Relaxed structures from a DFT study of Fe on W's site at the 1/2⟨111⟩ edge dislocation in W (Im-3m)

They can include metastable forms and reference structures, such as a clean host or a free molecule. Learned potentials proposed many of the starting structures, and made any amorphous part.

The defect in the dipole's cell (FeW608), relaxed in PBEsol with the first 429 atoms held:
609
Lattice="39.8148 0 0 0.4843 31.2347 -2.5757 0 0 7.7272" pbc="T T T"
W 19.298 15.622 -1.289
W 0.711 15.689 -1.291
W 3.355 15.82 -1.294
W 16.659 15.759 -1.286
W 6.01 15.929 -1.294
W 14.012 15.882 -1.284
W 8.679 15.984 -1.291
W 11.351 15.967 -1.287
W 3.272 20.339 -1.292
W 16.762 20.297 -1.286
W 5.967 20.417 -1.292
W 11.377 20.444 -1.288
W 14.076 20.389 -1.286
W 8.672 20.455 -1.29
W 3.152 24.807 -1.289
W 16.925 24.777 -1.291
W 5.909 24.88 -1.291
W 8.663 24.918 -1.29
W 11.415 24.911 -1.289
W 14.168 24.861 -1.289
W 19.92 29.047 -1.291
W 40.011 29.091 -1.287
W 3.028 29.21 -1.289
W 17.08 29.177 -1.29
W 5.849 29.31 -1.29
W 14.257 29.289 -1.29
W 8.653 29.368 -1.291
W 11.45 29.361 -1.29
W 5.374 9.097 -0.057
W 7.901 9.272 -0.063
W 0.574 0.068 -0.001
W 17.627 0.074 -0.002
W 3.426 0.197 -0.001
W 14.772 0.211 -0.003
W 6.273 0.311 -0.003
W 11.928 0.324 0
W 9.102 0.365 -0.002
W 26.237 4.12 -0.001
W 29.012 4.095 0
W 31.789 4.123 0.001
W 23.455 4.192 0
W 34.573 4.195 0
W 20.657 4.295 0.002
W 37.372 4.295 -0.003
W 0.37 4.408 -0.006
W 17.84 4.415 0.005
W 3.21 4.536 -0.01
W 14.991 4.553 0.006
W 6.105 4.687 -0.01
W 12.079 4.715 -0.001
W 9.093 4.819 0
W 23.569 8.638 -0.002
W 26.292 8.576 -0.002
W 29.019 8.553 -0.001
W 31.748 8.574 0.001
W 34.474 8.634 0.002
W 20.855 8.729 0.001
W 37.193 8.722 -0.002
W 18.154 8.838 0.008
W 39.901 8.827 -0.008
W 2.76 8.949 -0.023
W 15.489 8.968 0.026
W 10.375 9.293 0.041
W 37.052 13.234 0.002
W 21.007 13.252 -0.003
W 18.364 13.384 -0.001
W 39.701 13.363 0
W 2.523 13.502 -0.004
W 15.731 13.528 0.002
W 5.157 13.643 -0.005
W 7.801 13.742 -0.004
W 13.098 13.666 0.002
W 10.452 13.753 0
W 18.472 17.949 0.001
W 2.43 18.047 -0.005
W 5.097 18.148 -0.005
W 15.82 18.071 0.002
W 7.779 18.21 -0.003
W 10.468 18.217 0
W 13.151 18.166 0.002
W 18.644 22.481 -0.005
W 2.308 22.552 -0.002
W 5.031 22.632 -0.004
W 15.933 22.578 -0.001
W 7.758 22.681 -0.003
W 10.486 22.687 -0.001
W 13.212 22.651 0
W 18.875 26.91 -0.005
W 2.158 26.983 0
W 16.072 27.02 -0.002
W 4.952 27.076 -0.002
W 7.733 27.134 -0.003
W 10.508 27.145 -0.002
W 13.285 27.104 -0.001
W 21.919 31.124 0
W 36.119 31.087 -0.002
W 38.972 31.217 -0.001
W 12.895 9.13 0.063
W 7.845 6.914 1.249
W 25.276 1.925 1.288
W 28.078 1.872 1.288
W 30.875 1.887 1.288
W 22.458 2.027 1.288
W 33.685 1.962 1.288
W 36.509 2.071 1.286
W 19.623 2.152 1.289
W 39.346 2.193 1.285
W 2.385 2.325 1.284
W 16.77 2.29 1.288
W 13.895 2.44 1.286
W 5.261 2.468 1.286
W 8.141 2.579 1.282
W 11.014 2.568 1.288
W 28.098 6.325 1.287
W 30.85 6.332 1.288
W 22.591 6.436 1.289
W 25.346 6.362 1.287
W 33.605 6.383 1.288
W 19.829 6.534 1.292
W 36.365 6.465 1.286
W 17.058 6.646 1.3
W 39.13 6.564 1.281
W 2.091 6.674 1.271
W 4.908 6.789 1.259
W 14.248 6.765 1.31
W 11.331 6.902 1.325
W 25.418 10.831 1.284
W 28.12 10.79 1.286
W 30.826 10.796 1.288
W 33.528 10.847 1.29
W 22.728 10.913 1.284
W 36.219 10.936 1.29
W 20.054 11.022 1.287
W 38.894 11.047 1.287
W 17.401 11.149 1.293
W 1.731 11.175 1.279
W 4.355 11.326 1.27
W 14.775 11.3 1.302
W 6.958 11.479 1.267
W 9.565 11.543 1.288
W 12.173 11.461 1.306
W 20.178 15.576 1.285
W 1.592 15.734 1.284
W 17.539 15.714 1.289
W 14.896 15.844 1.292
W 4.239 15.86 1.281
W 12.24 15.945 1.29
W 6.899 15.955 1.283
W 9.57 15.986 1.287
W 1.483 20.271 1.284
W 17.653 20.261 1.288
W 4.169 20.369 1.283
W 6.868 20.435 1.285
W 12.278 20.431 1.289
W 14.973 20.361 1.29
W 9.574 20.457 1.287
W 1.309 24.746 1.289
W 17.845 24.745 1.283
W 4.072 24.835 1.286
W 15.086 24.836 1.286
W 6.828 24.898 1.285
W 9.58 24.921 1.286
W 12.332 24.899 1.287
W 20.871 29.001 1.285
W 38.115 29.006 1.289
W 1.141 29.131 1.288
W 18.025 29.135 1.285
W 3.97 29.246 1.286
W 6.786 29.336 1.285
W 12.383 29.343 1.285
W 15.196 29.255 1.286
W 9.586 29.374 1.285
W 3.644 8.994 2.544
W 6.228 9.16 2.504
W 8.746 9.3 2.54
W 18.579 0.028 2.575
W 1.525 0.112 2.575
W 4.377 0.238 2.574
W 15.724 0.166 2.573
W 7.218 0.338 2.571
W 12.874 0.291 2.574
W 10.042 0.362 2.574
W 27.163 4.106 2.575
W 29.937 4.099 2.576
W 32.716 4.143 2.576
W 24.384 4.164 2.575
W 35.505 4.226 2.575
W 21.591 4.258 2.577
W 38.308 4.331 2.572
W 1.313 4.449 2.568
W 18.781 4.373 2.579
W 15.946 4.505 2.583
W 4.167 4.583 2.566
W 7.089 4.737 2.574
W 13.058 4.661 2.581
W 10.076 4.81 2.566
W 24.476 8.614 2.573
W 27.2 8.563 2.574
W 29.928 8.555 2.576
W 32.656 8.59 2.577
W 21.758 8.696 2.575
W 35.381 8.661 2.577
W 19.052 8.8 2.581
W 38.098 8.755 2.572
W 0.982 8.865 2.564
W 16.375 8.921 2.593
W 13.754 9.07 2.625
W 11.222 9.255 2.642
W 21.891 13.211 2.572
W 19.244 13.339 2.574
W 37.936 13.276 2.577
W 0.766 13.408 2.574
W 16.608 13.479 2.577
W 3.401 13.55 2.571
W 13.976 13.623 2.578
W 6.037 13.683 2.571
W 11.336 13.732 2.577
W 8.685 13.758 2.573
W 19.353 17.905 2.576
W 0.66 17.966 2.572
W 16.705 18.033 2.577
W 3.317 18.084 2.57
W 14.043 18.138 2.578
W 5.99 18.174 2.571
W 8.675 18.219 2.573
W 11.364 18.205 2.576
W 16.838 22.548 2.574
W 3.215 22.581 2.572
W 14.12 22.63 2.576
W 5.939 22.653 2.572
W 8.667 22.688 2.573
W 11.395 22.68 2.575
W 19.814 26.871 2.57
W 40.102 26.911 2.577
W 3.09 27.016 2.574
W 17.005 26.986 2.572
W 5.88 27.1 2.573
W 8.658 27.144 2.573
W 11.433 27.137 2.574
W 14.212 27.08 2.574
W 22.871 31.078 2.576
W 37.07 31.13 2.574
W 20.015 31.216 2.575
W 3.022 6.712 3.841
W 5.87 6.835 3.829
W 5.223 11.382 3.842
W 7.826 11.514 3.846
W 26.212 1.9 3.864
W 29.01 1.869 3.864
W 31.81 1.906 3.864
W 23.399 1.989 3.863
W 34.625 1.996 3.863
W 20.57 2.109 3.864
W 37.454 2.111 3.861
W 0.48 2.236 3.86
W 17.724 2.243 3.864
W 3.342 2.372 3.86
W 14.856 2.39 3.862
W 6.223 2.512 3.862
W 11.973 2.532 3.86
W 9.099 2.584 3.859
W 26.263 6.345 3.862
W 29.015 6.322 3.863
W 31.768 6.345 3.864
W 23.51 6.408 3.863
W 34.524 6.407 3.863
W 20.75 6.499 3.866
W 37.286 6.497 3.86
W 0.238 6.599 3.854
W 17.984 6.607 3.872
W 15.193 6.724 3.884
W 8.96 6.919 3.85
W 12.319 6.864 3.899
W 26.318 10.813 3.861
W 29.022 10.786 3.862
W 31.728 10.808 3.864
W 23.624 10.882 3.859
W 34.427 10.874 3.866
W 20.943 10.983 3.861
W 37.113 10.971 3.865
W 18.283 11.105 3.866
W 39.78 11.088 3.86
W 2.609 11.222 3.852
W 15.648 11.246 3.874
W 13.041 11.413 3.883
W 10.437 11.53 3.874
W 39.646 15.643 3.862
W 18.419 15.668 3.863
W 2.473 15.778 3.858
W 15.778 15.802 3.867
W 5.124 15.897 3.857
W 13.127 15.916 3.867
W 7.788 15.974 3.86
W 10.46 15.981 3.864
W 18.542 20.222 3.863
W 2.377 20.306 3.859
W 15.868 20.331 3.865
W 5.068 20.395 3.859
W 7.77 20.447 3.861
W 13.178 20.412 3.865
W 10.476 20.453 3.863
W 18.767 24.71 3.857
W 2.231 24.778 3.863
W 16.005 24.808 3.861
W 4.99 24.859 3.861
W 7.746 24.911 3.861
W 10.498 24.919 3.862
W 13.25 24.882 3.862
W 39.063 29.049 3.864
W 18.971 29.092 3.86
W 2.086 29.171 3.863
W 16.137 29.217 3.861
W 4.91 29.28 3.861
W 13.319 29.319 3.861
W 7.72 29.356 3.861
W 10.518 29.371 3.861
W 16.676 0.12 5.149
W 5.325 0.277 5.149
W 13.822 0.253 5.149
W 8.161 0.356 5.148
W 36.438 4.259 5.149
W 39.246 4.369 5.146
W 2.259 4.491 5.142
W 5.133 4.634 5.141
W 11.078 4.768 5.137
W 25.384 8.593 5.149
W 39.001 8.79 5.146
W 1.873 8.905 5.135
W 4.513 9.043 5.108
W 7.064 9.223 5.073
W 22.777 13.173 5.147
W 20.125 13.295 5.148
W 1.645 13.455 5.149
W 4.278 13.598 5.146
W 6.918 13.717 5.147
W 1.544 18.008 5.147
W 4.206 18.118 5.146
W 6.884 18.195 5.147
W 17.742 22.515 5.148
W 4.122 22.608 5.147
W 6.848 22.669 5.148
W 17.939 26.949 5.147
W 6.806 27.119 5.148
W 9.583 27.148 5.149
W 15.141 27.052 5.149
W 39.438 0.025 5.15
W 2.475 0.155 5.151
W 10.984 0.347 5.151
W 25.311 4.14 5.151
W 28.088 4.098 5.151
W 30.863 4.108 5.152
W 22.524 4.224 5.152
W 33.644 4.167 5.151
W 19.72 4.334 5.154
W 16.896 4.459 5.158
W 14.028 4.606 5.156
W 8.095 4.783 5.159
W 28.11 8.556 5.15
W 30.838 8.562 5.152
W 33.565 8.611 5.153
W 22.663 8.666 5.15
W 36.287 8.69 5.151
W 19.952 8.763 5.154
W 17.263 8.878 5.163
W 14.616 9.017 5.187
W 12.057 9.2 5.225
W 9.556 9.3 5.156
W 38.819 13.319 5.152
W 17.486 13.431 5.151
W 14.854 13.577 5.154
W 12.218 13.703 5.154
W 9.568 13.762 5.15
W 17.589 17.992 5.153
W 14.932 18.106 5.154
W 9.572 18.221 5.15
W 12.259 18.189 5.153
W 1.403 22.52 5.151
W 15.027 22.606 5.151
W 9.577 22.69 5.15
W 12.304 22.668 5.151
W 1.223 26.947 5.152
W 4.022 27.047 5.15
W 12.358 27.123 5.15
W 23.822 31.034 5.152
W 20.968 31.17 5.151
W 38.021 31.173 5.15
W 27.145 1.883 6.44
W 29.943 1.875 6.44
W 32.746 1.932 6.439
W 24.338 1.955 6.439
W 35.567 2.032 6.438
W 21.515 2.067 6.44
W 18.675 2.197 6.44
W 38.399 2.151 6.436
W 1.431 2.28 6.436
W 15.814 2.339 6.439
W 4.301 2.42 6.437
W 12.933 2.49 6.436
W 7.182 2.55 6.436
W 10.057 2.582 6.439
W 27.181 6.332 6.438
W 29.933 6.325 6.439
W 24.428 6.383 6.439
W 32.686 6.362 6.44
W 35.444 6.435 6.438
W 21.671 6.467 6.441
W 38.208 6.53 6.435
W 1.163 6.636 6.426
W 18.907 6.569 6.446
W 3.961 6.749 6.413
W 6.849 6.882 6.393
W 27.219 10.799 6.437
W 29.924 10.788 6.439
W 32.629 10.825 6.441
W 21.835 10.947 6.436
W 24.52 10.855 6.435
W 35.324 10.903 6.442
W 38.005 11.008 6.439
W 0.849 11.131 6.433
W 19.167 11.063 6.44
W 16.523 11.196 6.447
W 3.483 11.273 6.424
W 6.089 11.435 6.417
W 8.694 11.537 6.429
W 16.128 6.685 6.456
W 13.293 6.811 6.466
W 10.273 6.922 6.451
W 13.906 11.357 6.457
W 11.304 11.501 6.455
W 29.915 19.697 -1.286
W 27.316 19.764 -1.312
W 32.513 19.801 -1.266
W 24.715 19.908 -1.309
W 35.115 19.966 -1.272
W 22.09 20.057 -1.298
W 37.746 20.113 -1.283
W 0.591 20.235 -1.29
W 19.436 20.184 -1.29
W 28.249 24.3 -1.322
W 31.701 24.324 -1.252
W 25.291 24.443 -1.316
W 34.614 24.487 -1.264
W 22.467 24.558 -1.307
W 37.423 24.605 -1.276
W 0.385 24.713 -1.285
W 19.689 24.672 -1.296
W 28.535 28.65 -1.29
W 31.394 28.669 -1.283
W 25.658 28.76 -1.286
W 34.275 28.806 -1.288
W 22.776 28.908 -1.29
W 37.156 28.959 -1.287
W 26.592 22.07 -0.072
W 29.023 13.025 -0.002
W 31.712 13.046 0.002
W 23.665 13.142 -0.005
W 26.337 13.059 -0.004
W 34.389 13.125 0.003
W 29.034 17.489 0
W 31.684 17.517 0.001
W 26.388 17.557 -0.004
W 34.32 17.643 0.005
W 23.754 17.683 -0.005
W 21.118 17.819 -0.002
W 36.952 17.787 0.002
W 39.592 17.924 -0.002
W 29.09 21.934 -0.027
W 24.012 22.239 -0.032
W 34.08 22.193 0.047
W 36.718 22.337 0.017
W 21.349 22.368 -0.013
W 39.406 22.453 0.005
W 30.458 26.405 0.004
W 27.498 26.476 0.007
W 24.555 26.648 -0.009
W 33.433 26.588 0.005
W 36.323 26.747 0.008
W 21.696 26.785 -0.009
W 39.16 26.872 0.003
W 27.611 30.895 -0.002
W 30.433 30.877 0.001
W 24.771 30.994 0
W 33.263 30.956 0.002
W 31.542 22 0.11
W 26.256 24.401 1.248
W 25.472 15.338 1.281
W 28.136 15.267 1.284
W 30.808 15.268 1.288
W 33.475 15.342 1.292
W 22.821 15.45 1.283
W 36.124 15.465 1.291
W 38.766 15.599 1.288
W 28.187 19.731 1.281
W 30.776 19.738 1.302
W 25.59 19.864 1.27
W 33.372 19.861 1.315
W 22.97 20.012 1.275
W 35.986 20.022 1.3
W 20.324 20.143 1.284
W 38.629 20.156 1.291
W 29.399 24.222 1.319
W 32.699 24.383 1.33
W 23.402 24.521 1.266
W 35.557 24.528 1.308
W 20.614 24.635 1.277
W 38.351 24.643 1.297
W 29.488 28.642 1.288
W 26.616 28.717 1.288
W 32.353 28.707 1.291
W 23.733 28.861 1.286
W 35.24 28.861 1.288
W 27.539 22.053 2.491
W 24.922 22.198 2.528
W 27.231 13.042 2.572
W 29.919 13.025 2.575
W 24.553 13.11 2.571
W 32.606 13.068 2.578
W 35.28 13.157 2.579
W 27.269 17.524 2.573
W 29.916 17.488 2.575
W 24.631 17.638 2.57
W 32.561 17.557 2.576
W 35.197 17.691 2.579
W 21.997 17.775 2.572
W 37.83 17.834 2.576
Fe 29.91 21.754 2.585
W 34.923 22.249 2.61
W 22.254 22.328 2.557
W 19.553 22.443 2.569
W 37.6 22.379 2.587
W 0.495 22.488 2.578
W 28.488 26.425 2.584
W 31.454 26.454 2.574
W 25.521 26.598 2.566
W 34.404 26.646 2.583
W 22.645 26.742 2.566
W 37.273 26.791 2.581
W 28.553 30.879 2.575
W 31.373 30.895 2.579
W 25.721 30.955 2.575
W 34.211 30.995 2.576
W 32.288 22.099 2.655
W 26.455 19.813 3.831
W 23.846 19.965 3.846
W 30.627 24.225 3.849
W 27.214 24.352 3.816
W 24.34 24.483 3.837
W 21.539 24.597 3.849
W 26.358 15.307 3.858
W 29.027 15.258 3.861
W 31.698 15.286 3.865
W 23.704 15.41 3.858
W 34.358 15.381 3.869
W 21.06 15.535 3.86
W 37.005 15.508 3.866
W 29.053 19.718 3.852
W 31.641 19.761 3.87
W 34.238 19.919 3.878
W 21.208 20.101 3.855
W 36.863 20.069 3.872
W 39.515 20.197 3.863
W 33.662 24.445 3.893
W 36.492 24.568 3.879
W 39.275 24.678 3.869
W 30.441 28.648 3.868
W 27.577 28.675 3.862
W 24.694 28.811 3.864
W 33.315 28.756 3.865
W 36.2 28.911 3.864
W 21.821 28.956 3.861
W 28.274 21.965 5.044
W 28.126 13.029 5.148
W 25.445 13.084 5.147
W 28.148 17.495 5.148
W 25.509 17.596 5.144
W 22.876 17.729 5.146
W 25.75 22.138 5.088
W 23.132 22.284 5.126
W 20.453 22.405 5.141
W 26.497 26.543 5.149
W 23.596 26.697 5.141
W 20.753 26.828 5.144
W 30.816 13.034 5.153
W 33.499 13.093 5.154
W 36.167 13.195 5.155
W 30.799 17.5 5.151
W 33.441 17.598 5.152
W 36.074 17.74 5.154
W 20.238 17.864 5.151
W 38.71 17.88 5.15
W 30.718 21.94 5.203
W 33.223 22.132 5.206
W 35.83 22.293 5.173
W 38.507 22.417 5.158
W 29.48 26.395 5.151
W 32.44 26.515 5.151
W 35.368 26.699 5.159
W 38.218 26.833 5.156
W 26.667 30.922 5.15
W 29.492 30.871 5.152
W 32.317 30.921 5.155
W 35.162 31.038 5.152
W 27.247 15.286 6.434
W 29.917 15.255 6.438
W 32.586 15.313 6.443
W 24.587 15.372 6.434
W 35.242 15.421 6.442
W 21.941 15.492 6.435
W 37.886 15.553 6.441
